First-principles data

MS2 gives Nb4Co3IrPb4 in P-43m an energy of mixing from NbIrPb and NbCoPb in the F-43m structure of 13.63 meV/atom.